First-principles data

[r2SCAN] AgSbF8 (C2/m): density = 4.39 g/cm³, energy above competing phases = 30 meV/atom, cohesive energy = 3.12 eV/atom
[r2SCAN+U] Mo5K3O15 (P4/mbm): density = 4.74 g/cm³, energy above competing phases = 45 meV/atom, states at Fermi level = 0.11 per eV per atom